[HISS] Ag2AuGaF6 in C2/m, #12, (010) slab, 12.8-Å-thick slab: E_vac − E_CBM = 4.02 eV
[optB88-vdW] ordered In0.8Ga0.2P in I-4, #82, (100) slab, 18.3-Å-thick slab: E_vac − E_CBM = 3.50 eV
[r2SCAN+D3(BJ)] InGa3Al2N6 in C2, #5, (100) slab, 4.8-Å-thick slab: E_vac − E_CBM = 4.12 eV
[r²SCAN] SrAs2O6 in P63/mcm, #193, (10-11) slab, 5.9-Å-thick slab: E_vac − E_CBM = 3.59 eV